DFT results

At the r2SCAN+SOC level, CrNi3Rh12 (No. 123) shows a magneto-crystalline anisotropy energy density K_MCA of -0.20 MJ/m³ and a magnetic anisotropy energy (MAE) of -0.068 meV per magnetic atom.
At the r2SCAN meta-GGA level, the 197Au Mössbauer spectrum of Au2SbSe (R-3m) shows a QS(Au) of -0.24 mm/s, a principal EFG component Vzz at the Au site of -2.23 ×10²¹ V/m² and an EFG asymmetry parameter η at the Au site of 0.00.
At the r2SCAN meta-GGA level, AgPdAuF6 (No. 102) shows a principal EFG component Vzz at the Ag site of 0.50 ×10²¹ V/m², an EFG asymmetry parameter η at the Ag site of 0.49, a principal EFG component Vzz at the Au site of 2.32 ×10²¹ V/m², an EFG asymmetry parameter η at the Au site of 0.56, a magnitude of the Au quadrupole coupling constant of 30.7 MHz and a frequency of the uppermost Au NQR line of 16.1 MHz.
According to r2SCAN with HSE06 band edges, zinc-site nickel in schafarzikite-type zinc antimonite (in the growth that favours it most) has a formation energy E_f of the defect with charge +2 for a Fermi level at the top of the valence band of -0.64 eV, a formation energy E_f of the defect with charge +1 for a Fermi level at the top of the valence band of -0.88 eV and a formation energy E_f of the defect with charge 0 for a Fermi level at the top of the valence band of 0.04 eV.
At the r2SCAN meta-GGA level, MnTiV2O6 (No. 1) shows a magnetic Curie temperature of 206 K, a T_ord (mean field) of 306 K, a width of the magnon spectrum of 123 meV, a spin wave stiffness D of 765 meV Å² and an exchange stiffness constant Aex of 2.9 pJ/m.
According to r2SCAN+U, ZnMnIrO6 (No. 163) has a principal EFG component Vzz at the Ir site of 6.40 ×10²¹ V/m², an EFG asymmetry parameter η at the Ir site of 0.52, a magnitude of the Ir quadrupole coupling constant of 126 MHz and a frequency of the uppermost Ir NQR line of 65.9 MHz.
At the r2SCAN with HSE06 band edges level, F on O's site in BaSrZn2O2Se2 (P3m1) (site 1c at 2/3 1/3 0.45, in the growth that favours it most) (remark: further charges may be stable) shows a formation energy for EF in the middle of the band gap of 0.08 eV.
According to HSE06 hybrid DFT, EuCoF6 (No. 2) has a theoretical band gap of 4.19 eV.
According to r2SCAN+rVV10, the Mössbauer hyperfine parameters of 197Au in Rb6AuH2Cl3 (No. 12) has a QS(Au) of 0.24 mm/s, a principal EFG component Vzz at the Au site of 2.28 ×10²¹ V/m² and an EFG asymmetry parameter η at the Au site of 0.06.
At the HSE06 hybrid DFT level, a disordered solid solution of CdSnAs1.25P0.75 (No. 122) shows a theoretical band gap of 0.60 eV.
At the r2SCAN meta-GGA level, the Mössbauer hyperfine parameters of 193Ir in ZnFeIrO6 (No. 163) shows a QS(Ir) of -1.31 mm/s, a principal EFG component Vzz at the Ir site of -7.46 ×10²¹ V/m² and an EFG asymmetry parameter η at the Ir site of 0.94.
According to r2SCAN with HSE06 band edges, niobium-site hafnium in KNb3O8 (potassium triniobate) (No. 63) (site 4c at 0 0.76 0.25, in the growth that favours it most) has a formation energy E_f of the defect with charge 0 for a Fermi level at the top of the valence band of 2.11 eV and a formation energy E_f of the defect with charge -1 for a Fermi level at the top of the valence band of 3.36 eV.
According to r2SCAN+U, Eu(NH3)2Br2 (No. 12) has a Curie-Weiss temperature θCW of 2.0 K.
At the r2SCAN+SOC level, FeRh4Pt5 (Pmmm) shows a magneto-crystalline anisotropy energy density K_MCA of 1.04 MJ/m³, a magnetic anisotropy energy (MAE) of 0.94 meV per magnetic atom, an anisotropy field of 4.3 T and a κ (magnetic hardness) of 1.90.
At the r2SCAN meta-GGA level, Sr2CoCuN (No. 123) shows an antiferromagnetic ordering temperature of 286 K, a width of the magnon spectrum of 580 meV and a maximum spin-wave velocity of 290 km/s.
At the r2SCAN+SOC level, MnSnTe4 (No. 10) shows a magneto-crystalline anisotropy energy density K_MCA of 1.70 MJ/m³ and a magnetic anisotropy energy (MAE) of 1.9 meV per magnetic atom.